With GGA-PBE, we obtain for monoclinic Cd₃SSeTe in Cm, no. 8 an average distance from the Cd site to its first coordination shell of 2.972 Å.